Calculated properties

At the DFT-r2SCAN level, the (001) face of WTbC2 (Pnma) (C-terminated, with W beneath) shows a workfunction of 4.34 eV.
According to DFT-r2SCAN, the (110) face of Ir2Ni (Immm) (Ir2Ni-terminated, with Ir2Ni beneath) has a workfunction of 5.43 eV.
At the DFT-r2SCAN level, the (11-21) surface of ErCuIn (P-62m) (ending in 2 Cu over 2 Er) shows a workfunction of 3.56 eV.
At the DFT-r2SCAN level, the (0001) face of Fe6Si (R-3m) (terminated by a half layer of Fe, with Si beneath) shows a workfunction of 4.12 eV.
According to DFT-r2SCAN, the (001) face of GaPt3 (I4/mcm) (terminated by a half layer of Pt, with PtGa beneath) has a workfunction of 4.98 eV.
According to DFT-r2SCAN, the (103) face of Rh2LaSi2N (I4/mmm) (Rh-terminated, with Si beneath) has a workfunction of 3.96 eV.
According to DFT-r2SCAN, the (0001) face of Sn3Sc5 (P6_3/mcm) (terminated by a half layer of Sc, with Sc3Sn3 beneath) has a workfunction of 2.92 eV.
According to DFT-r2SCAN, the (100) surface of Gd3ZnO (Pm-3m) (ending in Gd2O over GdZn) has a workfunction of 2.76 eV.